Relaxed structures from a DFT study of a Si vacancy near the interface of SiO2 on relaxed Si0.75Ge0.25(001)

They can include metastable forms and reference structures, such as a clean host or a free molecule. Learned potentials proposed many of the starting structures, and made any amorphous part.

A periodic cell (Ge24H4O72Si111, charge -1, net moment 1 μB), relaxed in r2SCAN:
211
Lattice="10.9898 0 0 0 10.9898 0 0.0872 0.6446 30.3031" pbc="T T T"
H 2.736 8.335 0.048
O 10.607 5.275 0.142
O 10.94 0.376 0.304
O 5.293 9.114 0.425
O 3.503 10.936 0.396
Ge 6.6 1.198 0.541
Ge 1.732 7.311 0.564
Si 4.698 4.71 0.712
Si 6.581 6.265 0.75
Si 9.884 10.197 0.776
Si 0.969 1.542 0.854
Si 9.508 4.366 0.92
Si 5.771 8.231 1.735
Si 2.74 0.389 1.819
Si 5.59 2.897 1.939
Si 2.879 5.689 1.903
Si 0.11 8.493 1.931
Si 8.209 0.198 2.04
Si 10.827 2.963 2.212
Si 8.205 5.652 2.293
Si 4.215 7.09 3.247
Si 4.153 1.597 3.28
Si 1.452 4.325 3.287
Si 9.694 7.142 3.339
Si 6.95 9.662 3.279
Si 1.537 9.812 3.252
Si 9.522 1.535 3.491
Si 6.922 4.135 3.483
Ge 5.509 0.101 4.619
Ge 0.058 0.119 4.68
Si 2.8 2.947 4.677
Ge 5.499 5.624 4.698
Ge 0.058 5.684 4.689
Si 2.858 8.437 4.655
Si 8.338 8.443 4.74
Si 8.268 2.883 4.899
Ge 1.434 1.554 6.08
Si 4.128 4.27 6.123
Si 9.68 4.295 6.133
Ge 6.949 7.02 6.082
Ge 1.468 7.072 6.089
Si 4.164 9.761 6.087
Si 9.682 9.77 6.146
Ge 6.87 1.465 6.16
Si 5.54 8.402 7.447
Si 0.045 2.914 7.475
Si 5.495 2.895 7.498
Si 2.794 5.646 7.491
Si 8.309 5.646 7.49
Si 0.058 8.403 7.501
Si 2.806 11.128 7.458
Si 8.307 11.12 7.52
Si 4.133 1.515 8.842
Si 9.656 1.56 8.846
Si 1.428 4.245 8.827
Si 6.927 4.257 8.821
Si 4.175 7.035 8.817
Si 9.658 7.026 8.844
Si 6.924 9.727 8.825
Si 1.459 9.754 8.847
Si 2.796 2.898 10.198
Si 8.304 2.939 10.213
Ge 5.525 5.626 10.207
Ge 11.003 5.582 10.204
Si 2.84 8.385 10.216
Si 8.284 8.392 10.194
Ge 0.043 11.131 10.209
Ge 5.521 11.094 10.204
Ge 1.445 1.545 11.638
Ge 6.914 1.555 11.576
Si 4.14 4.235 11.591
Ge 1.469 6.945 11.573
Ge 6.934 7.026 11.629
Si 4.19 9.709 11.649
Si 9.623 9.747 11.567
Si 9.624 4.268 11.67
Si 11.003 8.323 12.835
Si 8.296 11.161 12.93
Si 5.529 2.934 12.959
Si 11.01 2.902 13.02
Si 2.816 5.556 13.019
Si 2.834 11.104 12.981
Si 8.273 5.656 13.058
Si 5.545 8.345 13.063
Si 1.378 9.648 14.149
Si 4.199 1.537 14.314
Si 9.652 1.505 14.349
Si 7.015 9.765 14.323
Si 1.43 4.181 14.417
Si 6.81 4.325 14.37
Si 4.214 6.855 14.39
Si 9.7 7.072 14.361
Si 2.72 8.276 15.526
Si 8.247 2.943 15.613
Si 8.874 8.947 15.603
Ge 10.774 10.729 15.61
Ge 5.634 11.144 15.694
Si 2.67 2.643 15.763
Ge 0.069 5.667 15.786
Ge 5.653 5.728 15.959
Ge 3.703 10.034 16.706
Si 1.797 0.561 16.884
Si 4.17 4.1 16.928
Si 1.002 7.538 16.95
Si 7.109 1.529 17.062
Ge 9.606 4.231 17.126
H 10.537 3.202 17.785
Si 8.133 8.536 17.797
O 8.35 0.826 17.933
O 3.326 4.961 18.12
O 8.057 6.947 18.101
H 3.907 9.594 18.149
Si 5.375 2.543 18.233
O 6.639 9.069 18.304
O 1.773 0.557 18.567
O 1.046 7.555 18.62
O 4.31 1.346 18.653
Si 8.722 5.664 18.835
O 9.14 9.438 18.772
Si 8.723 10.952 19.244
O 0.95 5.061 19.278
Si 2.878 1.409 19.399
O 2.264 2.883 19.377
Si 2.433 4.457 19.359
O 5.732 3.236 19.673
Si 0.445 6.521 19.727
O 9.841 6.395 19.768
O 7.785 4.864 19.89
Si 6.442 9.483 19.862
O 9.875 0.677 20.145
O 7.352 10.806 20.136
O 4.905 9.744 20.297
Si 6.461 4.307 20.609
O 3.014 4.901 20.799
O 6.999 8.282 20.832
O 3.124 1.016 20.944
O 5.505 5.569 20.888
O 3.732 7.465 20.889
O 0.918 6.857 21.24
Si 4.041 5.964 21.4
Si 4.14 8.91 21.467
Si 10.295 11.349 21.68
O 9.932 9.796 21.894
O 6.767 3.547 22.012
O 2.808 9.655 21.974
O 0.861 0.537 22.054
Si 2.439 11.225 22.166
Si 6.741 8.155 22.427
O 9.439 1.263 22.706
O 5.231 8.721 22.684
Si 0.427 6.649 22.76
O 6.916 6.635 22.919
O 3.931 5.925 23.01
O 10.06 7.482 22.994
O 10.924 5.153 23.16
Si 9.452 8.946 23.166
O 7.839 9.006 23.254
Si 6.344 3.179 23.526
O 3.018 0.651 23.612
O 5.007 2.293 23.667
O 1.661 7.05 23.745
Si 9.043 1.874 24.144
O 7.5 2.278 24.169
Si 3.042 6.384 24.28
O 9.942 3.164 24.444
O 6.164 4.561 24.36
Si 7.048 5.918 24.36
Si 10.038 4.762 24.462
O 10.052 9.475 24.544
Si 3.992 1.461 24.611
O 8.588 5.477 24.551
O 2.748 5.08 25.172
O 3.876 7.434 25.185
O 9.241 0.829 25.351
O 3.081 2.505 25.436
O 6.489 6.966 25.476
O 4.736 11.509 25.72
O 10.829 5.195 25.798
Si 10.068 10.507 25.753
O 0.635 10.854 26
Si 3.183 3.919 26.187
Si 5.141 7.559 26.195
O 5.256 9.111 26.648
O 4.645 4.148 26.83
Si 4.516 10.514 26.999
O 9.429 9.835 27.082
O 2.921 10.293 27.173
Si 10.598 5.123 27.384
Si 1.459 10.915 27.386
O 2.222 3.914 27.462
O 4.916 6.668 27.53
O 9.106 5.642 27.746
O 1.469 1.452 27.857
O 10.762 3.6 27.96
Si 5.168 5.132 27.998
O 6.727 4.734 28.135
O 0.695 6.133 28.053
Si 1.238 2.972 28.299
O 5.038 11.098 28.439
Si 10.092 9.543 28.526
O 0.662 10.018 28.472
Si 7.972 5.435 28.873
O 10.121 7.997 28.941
O 4.446 4.949 29.437
Si 0.323 6.977 29.392
O 7.412 6.819 29.546
H 7.393 2.377 29.608
O 9.282 10.343 29.669
O 1.573 3.062 29.869
O 8.57 4.467 30.044
Si 5.06 11.215 30.083

A periodic cell (Ge24H4O72Si111, charge -2), relaxed in r2SCAN:
211
Lattice="10.9898 0 0 0 10.9898 0 0.0872 0.6446 30.3031" pbc="T T T"
H 2.718 8.322 0.11
O 10.576 5.277 0.172
O 10.919 0.326 0.318
O 5.28 9.079 0.435
O 3.49 10.901 0.404
Ge 6.586 1.158 0.566
Ge 1.719 7.293 0.623
Si 4.684 4.696 0.705
Si 0.957 1.507 0.811
Si 6.565 6.243 0.777
Si 9.865 10.157 0.816
Si 9.481 4.341 0.926
Si 2.714 0.361 1.822
Si 5.745 8.202 1.76
Si 5.556 2.864 1.941
Si 2.866 5.648 1.931
Si 0.082 8.456 1.981
Si 8.186 0.154 2.078
Si 10.817 2.923 2.188
Si 8.178 5.604 2.317
Si 4.125 1.556 3.295
Si 1.426 4.276 3.306
Si 4.194 7.052 3.278
Si 6.921 9.615 3.316
Si 1.514 9.786 3.279
Si 9.664 7.088 3.375
Si 9.516 1.502 3.501
Si 6.886 4.09 3.502
Si 2.768 2.893 4.705
Ge 0.026 5.625 4.722
Ge 5.469 5.575 4.731
Si 2.824 8.395 4.682
Ge 5.473 11.045 4.65
Ge 0.03 11.067 4.715
Si 8.301 8.376 4.779
Si 8.242 2.834 4.913
Ge 1.408 1.501 6.128
Ge 6.917 6.948 6.138
Ge 1.434 7.023 6.119
Si 4.13 9.706 6.125
Ge 6.849 1.411 6.186
Si 4.098 4.214 6.154
Si 9.647 4.233 6.171
Si 9.65 9.71 6.17
Si 5.465 2.831 7.531
Si 10.995 2.85 7.523
Si 2.758 5.59 7.518
Si 5.502 8.341 7.489
Si 11.003 8.342 7.541
Si 8.274 11.049 7.547
Si 2.77 11.061 7.513
Si 8.27 5.556 7.552
Si 4.11 1.453 8.886
Si 9.62 1.47 8.887
Si 6.895 4.146 8.901
Si 1.386 4.202 8.861
Si 4.135 6.971 8.856
Si 9.603 6.965 8.887
Si 1.41 9.685 8.903
Si 6.886 9.667 8.866
Si 2.756 2.842 10.22
Ge 10.951 5.526 10.246
Ge 5.491 5.56 10.243
Si 8.225 8.325 10.249
Si 8.261 2.778 10.303
Si 2.792 8.311 10.264
Ge 5.496 11.031 10.264
Ge 10.973 11.049 10.284
Si 4.113 4.157 11.615
Ge 1.393 6.902 11.633
Ge 1.413 1.49 11.667
Si 9.575 4.17 11.683
Ge 6.88 6.952 11.692
Si 4.152 9.647 11.688
Si 9.573 9.64 11.654
Ge 6.915 1.358 11.755
Si 10.903 8.224 12.948
Si 5.516 2.865 12.991
Si 2.735 5.466 13.011
Si 2.807 11.059 13.009
Si 10.962 2.829 13.05
Si 8.284 5.592 13.065
Si 5.45 8.262 13.129
Si 8.241 10.855 13.202
Si 1.3 9.657 14.163
Si 4.193 1.491 14.349
Si 9.588 1.44 14.382
Si 1.369 4.146 14.449
Si 6.768 4.318 14.365
Si 4.029 6.83 14.383
Si 9.478 7.089 14.451
Si 6.893 9.376 14.69
Si 8.209 2.929 15.596
Si 2.592 8.295 15.562
Ge 10.992 5.692 15.733
Ge 10.944 10.948 15.693
Ge 5.61 11.079 15.749
Si 2.723 2.694 15.782
Ge 5.571 5.802 15.883
Ge 3.659 10.025 16.742
Si 7.781 8.316 16.796
Si 1.903 0.678 16.898
Si 4.148 4.202 16.949
Si 0.812 7.627 16.975
Si 9.968 9.216 17.027
Si 7.099 1.536 17.062
Ge 9.612 4.19 17.069
O 7.926 6.824 17.549
H 10.505 3.164 17.777
O 8.354 0.971 18.009
O 6.806 9.02 18.016
O 3.218 5.022 18.112
Si 5.391 2.63 18.193
H 3.82 9.57 18.184
O 1.806 0.624 18.589
O 4.303 1.452 18.59
Si 8.624 5.756 18.552
O 1.143 7.521 18.62
O 9.871 9.87 18.587
Si 8.959 11.055 19.2
Si 2.314 4.522 19.347
O 0.796 5.051 19.3
Si 2.907 1.505 19.389
O 2.221 2.945 19.4
O 9.729 6.614 19.418
Si 0.331 6.562 19.634
Si 6.66 9.29 19.59
O 5.814 3.235 19.659
O 7.711 5.063 19.727
O 7.664 10.493 20.02
O 5.13 9.662 20.06
O 9.881 0.895 20.274
Si 6.496 4.384 20.533
O 7.059 8.027 20.569
O 3.713 7.491 20.726
O 2.9 4.99 20.783
O 3.277 1.153 20.924
O 5.445 5.556 20.857
O 0.718 6.887 21.177
Si 4.261 8.924 21.221
Si 3.99 6.017 21.323
Si 10.433 11.446 21.727
O 2.982 9.74 21.764
O 6.881 3.643 21.942
O 10.132 9.872 21.921
O 1.021 0.617 22
Si 2.596 11.279 22.087
Si 6.811 8.068 22.171
O 5.313 8.642 22.447
Si 0.368 6.694 22.726
O 7.029 6.616 22.828
O 9.655 1.279 22.877
O 3.923 6.019 22.941
O 7.84 9.066 22.904
O 10.044 7.556 23.055
Si 9.433 9.028 23.087
O 10.877 5.204 23.163
Si 6.434 3.227 23.441
O 3.163 0.614 23.569
O 5.136 2.279 23.596
O 1.643 7.089 23.661
O 7.611 2.368 24.111
Si 9.143 1.947 24.243
Si 3.026 6.441 24.212
O 6.171 4.594 24.284
Si 7.055 5.953 24.297
Si 10.046 4.843 24.505
Si 4.096 1.489 24.551
O 10.019 3.244 24.58
O 8.575 5.505 24.599
O 9.724 9.558 24.557
O 2.749 5.135 25.117
O 3.838 7.494 25.138
O 3.159 2.567 25.302
O 6.452 7.021 25.37
O 9.266 0.947 25.505
O 4.786 0.589 25.734
O 10.845 5.35 25.812
Si 9.975 10.522 25.782
O 0.59 10.69 25.929
Si 3.192 3.953 26.11
Si 5.122 7.601 26.125
O 5.245 9.148 26.595
O 4.633 4.197 26.799
Si 4.516 10.549 26.975
O 9.378 9.849 27.13
O 2.913 10.341 27.109
Si 1.418 10.883 27.303
O 2.206 3.871 27.367
Si 10.603 5.183 27.391
O 4.927 6.708 27.467
O 1.338 1.445 27.682
O 9.111 5.691 27.766
O 10.743 3.638 27.909
Si 5.165 5.179 27.964
O 6.723 4.772 28.106
O 0.723 6.13 28.109
Si 1.199 2.95 28.204
O 0.658 10.023 28.449
O 5.016 11.075 28.445
Si 10.089 9.543 28.547
Si 7.964 5.452 28.874
O 10.137 7.995 28.952
O 4.443 5.001 29.406
Si 0.324 6.976 29.439
H 7.391 2.342 29.64
O 7.397 6.821 29.571
O 9.272 10.31 29.703
O 1.551 2.965 29.777
O 8.554 4.461 30.029
Si 5.047 11.18 30.093

A periodic cell (Ge24H4O72Si111, charge -4), relaxed in r2SCAN:
211
Lattice="10.9898 0 0 0 10.9898 0 0.0872 0.6446 30.3031" pbc="T T T"
H 2.717 8.31 0.039
O 10.569 5.269 0.15
O 10.923 0.331 0.328
O 5.3 9.076 0.408
O 3.487 10.905 0.389
Ge 6.583 1.171 0.592
Si 4.685 4.704 0.729
Ge 1.74 7.311 0.652
Si 0.972 1.501 0.835
Si 6.558 6.256 0.808
Si 9.481 4.345 0.939
Si 9.867 10.17 0.855
Si 2.733 0.346 1.84
Si 5.727 8.228 1.779
Si 5.543 2.884 1.96
Si 2.886 5.65 1.953
Si 0.083 8.48 2.001
Si 8.191 0.166 2.099
Si 10.826 2.933 2.2
Si 8.185 5.613 2.333
Si 4.119 1.572 3.304
Si 1.438 4.293 3.317
Si 4.19 7.089 3.284
Si 6.925 9.622 3.325
Si 1.538 9.8 3.284
Si 9.666 7.113 3.387
Si 9.517 1.523 3.519
Si 6.887 4.096 3.516
Ge 5.459 11.04 4.634
Si 2.765 2.912 4.692
Ge 0.013 5.63 4.721
Ge 5.447 5.569 4.71
Si 2.825 8.414 4.671
Ge 10.991 11.053 4.697
Si 8.304 8.385 4.773
Si 8.245 2.847 4.912
Ge 1.394 1.506 6.11
Ge 1.432 7.04 6.12
Ge 6.903 6.956 6.129
Si 4.117 9.713 6.125
Ge 6.842 1.421 6.18
Si 4.083 4.216 6.157
Si 9.635 4.238 6.181
Si 9.631 9.711 6.183
Si 5.444 2.838 7.516
Si 10.974 2.848 7.51
Si 2.745 5.584 7.507
Si 8.251 5.555 7.539
Si 5.475 8.346 7.477
Si 10.977 8.344 7.534
Si 8.26 11.047 7.541
Si 2.754 11.057 7.496
Si 1.376 4.193 8.845
Si 4.107 6.977 8.847
Si 4.092 1.454 8.868
Si 9.601 1.474 8.877
Si 6.881 4.146 8.883
Si 9.581 6.967 8.874
Si 1.398 9.68 8.889
Si 6.87 9.666 8.852
Si 2.742 2.841 10.202
Ge 10.928 5.517 10.226
Ge 5.469 5.558 10.226
Si 8.207 8.324 10.234
Ge 5.468 11.023 10.247
Si 8.242 2.783 10.288
Si 2.764 8.309 10.263
Ge 10.953 11.041 10.268
Si 4.089 4.158 11.603
Ge 1.353 6.903 11.632
Si 9.548 9.636 11.646
Ge 6.889 1.363 11.736
Ge 1.397 1.488 11.652
Si 9.554 4.171 11.676
Ge 6.861 6.951 11.682
Si 4.128 9.644 11.682
Si 10.944 2.826 13.034
Si 5.487 2.863 12.978
Si 2.713 5.467 12.996
Si 10.856 8.218 12.961
Si 2.783 11.054 12.999
Si 8.258 5.586 13.061
Si 5.43 8.263 13.117
Si 8.215 10.863 13.179
Si 1.278 9.648 14.153
Si 4.168 1.489 14.34
Si 9.571 1.436 14.365
Si 1.354 4.14 14.434
Si 6.743 4.307 14.359
Si 4.014 6.827 14.37
Si 9.438 7.065 14.489
Si 6.867 9.4 14.668
Si 8.193 2.92 15.587
Si 2.573 8.287 15.552
Ge 10.985 5.674 15.732
Ge 10.93 10.948 15.682
Ge 5.587 11.085 15.746
Si 2.704 2.692 15.776
Ge 5.556 5.803 15.878
Si 7.813 8.281 16.718
Ge 3.637 10.019 16.732
Si 1.885 0.676 16.89
Si 4.136 4.199 16.934
Si 0.802 7.613 16.971
Si 9.967 9.213 17.015
Si 7.09 1.528 17.058
Ge 9.607 4.168 17.064
O 7.943 6.81 17.542
H 10.49 3.14 17.785
O 8.34 0.97 18.026
O 6.824 8.987 17.976
O 3.217 5.005 18.127
Si 5.381 2.629 18.171
H 3.789 9.569 18.178
Si 8.623 5.737 18.54
O 1.796 0.618 18.591
O 4.295 1.449 18.577
O 1.13 7.507 18.627
O 9.872 9.862 18.584
Si 8.95 11.036 19.195
O 0.793 5.034 19.315
Si 2.905 1.494 19.379
O 2.212 2.93 19.427
Si 2.311 4.506 19.355
O 9.719 6.585 19.435
Si 6.666 9.251 19.543
O 5.78 3.24 19.649
Si 0.321 6.546 19.636
O 7.695 5.052 19.717
O 5.135 9.629 20.028
O 7.66 10.453 20.01
O 9.864 0.872 20.287
Si 6.483 4.375 20.52
O 7.057 7.993 20.54
O 3.7 7.478 20.72
O 2.895 4.975 20.795
O 3.301 1.139 20.912
O 5.441 5.549 20.876
O 0.708 6.871 21.183
Si 4.267 8.911 21.197
Si 3.982 6.009 21.328
Si 10.444 11.447 21.733
O 2.998 9.735 21.756
O 6.88 3.624 21.924
O 1.038 0.621 21.974
O 10.159 9.876 21.968
Si 6.817 8.052 22.141
Si 2.611 11.276 22.076
O 5.32 8.625 22.422
Si 0.357 6.684 22.732
O 7.044 6.612 22.821
O 9.688 1.3 22.885
O 3.913 6.024 22.945
O 7.84 9.065 22.863
O 10.036 7.55 23.062
Si 9.424 9.022 23.103
O 10.865 5.198 23.179
Si 6.439 3.222 23.427
O 3.167 0.617 23.561
O 5.147 2.267 23.586
O 1.632 7.085 23.664
O 7.623 2.374 24.098
Si 3.016 6.441 24.219
Si 9.154 1.95 24.252
O 6.166 4.592 24.262
Si 7.048 5.952 24.293
Si 10.041 4.848 24.533
Si 4.102 1.489 24.55
O 10.02 3.247 24.613
O 8.564 5.499 24.606
O 9.665 9.53 24.59
O 2.744 5.133 25.12
O 3.825 7.501 25.135
O 3.172 2.578 25.29
O 6.434 7.024 25.351
O 9.258 0.936 25.5
O 4.794 0.591 25.726
O 10.836 5.374 25.828
Si 9.956 10.507 25.802
O 0.574 10.665 25.913
Si 3.197 3.956 26.121
Si 5.111 7.606 26.127
O 5.235 9.155 26.58
O 4.637 4.212 26.797
Si 4.513 10.559 26.982
O 2.904 10.363 27.078
O 9.369 9.863 27.16
Si 1.406 10.891 27.289
O 2.207 3.864 27.368
Si 10.601 5.209 27.417
O 4.919 6.713 27.46
O 1.304 1.461 27.626
O 9.105 5.709 27.774
O 10.742 3.656 27.907
Si 5.166 5.187 27.981
O 6.729 4.796 28.092
O 0.733 6.149 28.114
Si 1.189 2.951 28.209
O 0.66 10.043 28.442
O 5.011 11.082 28.439
Si 10.094 9.553 28.58
Si 7.959 5.47 28.895
O 10.156 8.002 28.949
O 4.443 5.009 29.41
Si 0.347 6.99 29.466
H 7.373 2.341 29.647
O 7.383 6.834 29.581
O 9.279 10.319 29.728
O 1.553 2.938 29.768
O 8.549 4.468 30.032
Si 5.054 11.19 30.106

A periodic cell (Ge24H4O72Si111, charge -4), relaxed in r2SCAN:
211
Lattice="10.9898 0 0 0 10.9898 0 0.0872 0.6446 30.3031" pbc="T T T"
O 10.601 5.24 0.112
O 10.927 0.369 0.299
O 5.299 9.091 0.407
O 3.498 10.932 0.365
Ge 6.594 1.192 0.579
Ge 1.74 7.311 0.595
Si 4.694 4.696 0.73
Si 6.565 6.258 0.766
Si 9.874 10.198 0.819
Si 0.975 1.524 0.85
Si 9.498 4.348 0.914
Si 2.75 0.363 1.821
Si 5.747 8.232 1.757
Si 2.892 5.674 1.92
Si 5.571 2.901 1.963
Si 0.103 8.504 1.954
Si 8.208 0.195 2.074
Si 10.829 2.955 2.206
Si 8.206 5.641 2.29
Si 4.133 1.592 3.286
Si 1.449 4.325 3.293
Si 4.203 7.106 3.255
Si 9.683 7.143 3.344
Si 6.938 9.651 3.291
Si 1.555 9.817 3.253
Si 9.521 1.547 3.51
Si 6.916 4.134 3.496
Si 2.852 8.445 4.649
Ge 5.486 11.075 4.608
Si 2.785 2.949 4.668
Ge 5.473 5.609 4.683
Ge 0.033 5.674 4.686
Si 8.326 8.426 4.734
Ge 0.023 11.08 4.66
Si 8.265 2.89 4.901
Ge 1.409 1.543 6.069
Si 4.105 4.264 6.125
Ge 6.927 7.013 6.092
Ge 1.451 7.08 6.088
Si 4.145 9.759 6.096
Si 9.649 9.752 6.145
Ge 6.855 1.465 6.157
Si 9.663 4.291 6.151
Si 0.022 2.901 7.476
Si 5.467 2.895 7.49
Si 2.769 5.634 7.481
Si 8.287 5.632 7.498
Si 5.514 8.406 7.452
Si 11.007 8.401 7.496
Si 2.785 11.12 7.457
Si 8.292 11.102 7.508
Si 4.107 1.521 8.842
Si 9.635 1.534 8.839
Si 1.412 4.234 8.825
Si 6.908 4.232 8.824
Si 4.131 7.041 8.807
Si 9.631 7.022 8.848
Si 6.902 9.738 8.83
Si 1.417 9.753 8.836
Si 2.763 2.889 10.211
Si 8.276 2.889 10.214
Ge 10.967 5.549 10.209
Ge 5.488 5.619 10.182
Si 2.779 8.383 10.204
Si 8.275 8.407 10.188
Ge 5.492 11.111 10.218
Ge 11.009 11.128 10.228
Ge 6.919 1.527 11.646
Si 4.115 4.233 11.589
Ge 1.405 6.956 11.583
Ge 6.897 7.033 11.582
Si 4.098 9.743 11.619
Si 9.6 9.748 11.596
Ge 1.406 1.563 11.684
Si 9.615 4.177 11.667
Si 8.264 5.627 12.947
Si 10.97 8.339 12.884
Si 5.5 2.942 12.986
Si 2.748 5.532 12.996
Si 5.482 8.39 12.96
Si 2.774 11.106 13.023
Si 8.311 11.132 13.025
Si 10.933 2.826 13.135
Si 1.33 9.661 14.23
Si 4.183 1.543 14.347
Si 6.868 4.351 14.338
Si 4.117 6.962 14.262
Si 9.602 7.009 14.284
Si 6.939 9.69 14.297
Si 1.376 4.211 14.454
Si 9.699 1.326 14.566
Si 2.728 8.315 15.539
Si 8.305 2.96 15.561
Si 8.502 8.573 15.653
Ge 5.658 11.134 15.699
Si 2.667 2.685 15.792
Ge 0.063 5.819 15.801
Ge 5.517 5.791 15.758
Ge 10.764 10.188 16.211
Ge 3.715 10.082 16.73
Si 0.89 7.893 16.926
Si 1.782 0.551 16.964
Si 7.062 1.659 17
Si 4.101 4.225 16.959
Si 7.003 7.334 17.034
Ge 9.74 4.16 17.095
H 10.755 3.122 17.6
O 9.988 10.283 18.016
O 3.225 5.117 18.096
O 7.566 6.181 18.057
O 6.341 8.396 18.14
O 8.173 1.246 18.157
Si 5.374 2.687 18.173
H 3.941 9.61 18.163
O 1.033 7.684 18.604
O 1.851 0.595 18.673
O 4.333 1.502 18.663
Si 8.736 5.421 18.853
Si 8.984 11.075 18.931
Si 2.352 4.576 19.334
O 0.858 5.153 19.293
Si 2.912 1.544 19.414
O 2.234 2.996 19.352
O 9.727 6.574 19.476
O 5.932 3.256 19.605
Si 0.339 6.65 19.618
Si 6.626 9.062 19.575
O 7.791 10.153 19.583
O 9.781 0.773 20.221
O 8.047 4.724 20.174
O 5.212 9.677 20.164
Si 6.584 4.253 20.653
O 7.061 7.968 20.727
O 2.994 4.997 20.762
O 3.843 7.478 20.79
O 5.571 5.5 20.852
O 3.208 1.23 20.983
O 0.75 6.934 21.174
Si 4.117 5.978 21.327
Si 4.311 8.942 21.294
O 2.997 9.753 21.749
Si 10.341 11.339 21.656
O 10.056 9.761 21.873
O 0.935 0.519 21.958
O 6.73 3.462 22.061
Si 2.525 11.272 22.08
Si 6.796 8.051 22.315
O 5.319 8.692 22.569
Si 0.42 6.655 22.717
O 9.549 1.161 22.822
O 4.017 5.933 22.945
O 6.938 6.577 22.943
O 10.921 5.161 23.135
O 10.098 7.497 23.111
O 7.866 8.984 23.08
Si 9.473 8.964 23.13
O 3.041 0.594 23.588
Si 6.371 3.123 23.583
O 1.721 7.006 23.636
O 5.046 2.227 23.734
Si 9.112 1.859 24.2
O 7.558 2.238 24.199
Si 3.095 6.352 24.202
O 9.987 3.179 24.435
O 6.193 4.512 24.409
Si 7.058 5.883 24.389
Si 10.063 4.777 24.46
O 9.903 9.553 24.543
Si 3.983 1.402 24.62
O 8.601 5.457 24.577
O 2.809 5.04 25.095
O 3.891 7.413 25.133
O 3.063 2.465 25.412
O 9.322 0.907 25.485
O 6.491 6.939 25.492
O 4.706 11.453 25.739
O 10.851 5.225 25.791
Si 10.055 10.505 25.798
O 0.654 10.72 25.996
Si 3.179 3.887 26.155
Si 5.124 7.522 26.187
O 5.231 9.067 26.661
O 4.628 4.089 26.837
Si 4.508 10.477 27.037
O 9.416 9.827 27.12
O 2.913 10.268 27.228
O 2.181 3.904 27.399
Si 10.591 5.15 27.383
Si 1.444 10.883 27.398
O 4.856 6.613 27.494
O 9.091 5.657 27.725
O 1.406 1.449 27.764
O 10.741 3.616 27.938
Si 5.15 5.091 28.001
O 0.693 6.152 28.048
O 6.722 4.741 28.095
Si 1.208 2.961 28.264
O 5.061 11.077 28.442
O 0.643 10.03 28.507
Si 10.077 9.538 28.575
Si 7.957 5.442 28.864
O 10.12 7.987 28.954
O 4.444 4.914 29.438
Si 0.336 6.976 29.417
O 7.381 6.815 29.535
H 7.373 2.36 29.628
O 9.261 10.334 29.705
O 1.566 3.016 29.823
O 8.56 4.464 30.017
Si 5.072 11.206 30.103
H 2.813 8.95 30.292
